[DFT-PBEsol] intermetallic Fe2Pt3Ni4 (No. 12): bulk modulus = 234 GPa
[DFT (LDA)] o-MAX TiMo2AlC2, Re atom occupying a Mo lattice site, 1 in 16: density of states within about 0.4 eV of the Fermi level = 0.447 states/eV per atom
[DFT-r2SCAN] Sr2HfPtO6 (C2/m), Bi substituting for Hf, 1 in 4: calculated widest gap near the Fermi level = 0.921 eV, calculated gap between filled and empty levels = 0.000 eV
[DFT-PBEsol] CdSnCl6 (R-3), neutral Sn interstitial, 32-atom cell, from the pure elements: formation energy = 0.11 eV
[DFT-PBEsol] Hg2Zn8S2Te7Se (No. 5): electron effective mass = 0.06 m_e
[DFT-PBEsol] intermetallic CeY2Cd9 (No. 71): magnetic moment = 0.08 μB/atom
[MACE-MPA-0 (machine-learned potential)] intermetallic HfNiAuAl (No. 164) (remark: without LO-TO splitting): highest zone-center phonon = 323 cm-1
[PET-OMat-S (machine-learned potential)] intermetallic CrPd2Au6 (No. 12) (remark: not the ground state): lowest optical phonon at the zone centre (negative if imaginary) = 68.66 cm⁻¹
[DFT-PBEsol] intermetallic BaAuGa2 (No. 166), (11-20)-oriented surface, 8.8 Å film: surface energy = 0.72 J/m2
[DFT-r2SCAN] Hf5AgSn3 (P63/mcm), Zr substituting for Hf (7-fold site), 1 in 20: lattice constant a = 8.637 Å, lattice constant c = 5.863 Å, mean distance from the doped site to its 7 nearest neighbours = 2.956 Å, change in volume per atom = 0.185 %
[DFT-HSE06] intermetallic Fe2Pd6Ag (No. 12), (100)-oriented surface, 8.1 Å film: work function = 4.43 eV
[r2SCAN+SOC] intermetallic Hf3ZnGa3 (No. 12), Ge atom occupying a Ga lattice site (next to 1 Ga, 5 Hf and 3 Zn), 1 in 18: density of states within about 0.4 eV of the Fermi level = 0.450 states/eV per atom
[DFT (LDA)] CoNbGe2 (P4/nmm), (100) surface, 3.7 Å film (remark: doubtful: it includes the strain energy of another functional's geometry): surface energy = 1.87 J/m2
[DFT-HSE06] RaMnSbF (No. 129), (100)-oriented surface, 9.0 Å film (remark: not the ground state; doubtful: it includes the strain energy of another functional's geometry): surface energy = 0.97 J/m2
[DFT-HSE06] intermetallic MgIn3Sn2, (010)-oriented slab, about 14 Å thick (on the ordered crystal's own axes) (remark: doubtful): density of states within about 0.2 eV of the Fermi level = 0.435 states/eV per atom
[DFT-HSE06] intermetallic CaAuAl (No. 157), neutral Au-on-Ca antisite defect, 27-atom cell: density of states within about 0.4 eV of the Fermi level = 0.381 states/eV per atom